Formula	Symmetry	Functional	Result
BaBeSiO4	Cm	r²SCAN	elastic stiffness C11 171 GPa; elastic stiffness C12 56.8 GPa; elastic stiffness C13 33.7 GPa; elastic stiffness C22 255 GPa; elastic stiffness C23 60.4 GPa; elastic stiffness C33 176 GPa
La6MnGe2S14	P3	r2SCAN and PBEsol+U	elastic stiffness C15 -1.5 GPa
Zr2TiSnO8	P2	r²SCAN	elastic stiffness C44 59.7 GPa; elastic stiffness C55 104 GPa; elastic stiffness C66 87.1 GPa; elastic stiffness C15 0.3 GPa; elastic stiffness C25 -11.5 GPa; elastic stiffness C35 -0.3 GPa
LaTiSbO6	P312	r²SCAN	elastic stiffness C11 267 GPa; elastic stiffness C12 133 GPa; elastic stiffness C13 96.0 GPa; elastic stiffness C33 172 GPa; elastic stiffness C44 56.3 GPa; elastic stiffness C15 25.3 GPa
Ag2CdSnSe2S2	Fmm2	r2SCAN+rVV10 and r2SCAN	elastic stiffness C44 12.5 GPa; elastic stiffness C55 18.3 GPa; elastic stiffness C66 6.0 GPa
Zn2MnSe3	Cc	r2SCAN and PBEsol+U	elastic stiffness C44 20.6 GPa; elastic stiffness C55 20.6 GPa; elastic stiffness C66 26.3 GPa; elastic stiffness C15 8.7 GPa; elastic stiffness C25 -7.9 GPa; elastic stiffness C35 0.2 GPa
Al2SbAs	P-4m2	r2SCAN+rVV10 and r2SCAN	elastic stiffness C11 123 GPa; elastic stiffness C12 25.9 GPa; elastic stiffness C13 48.7 GPa; elastic stiffness C33 100 GPa; elastic stiffness C44 47.8 GPa; elastic stiffness C66 25.9 GPa
Pb3ZrTi2O9	Cm	r²SCAN	elastic stiffness C46 -6.8 GPa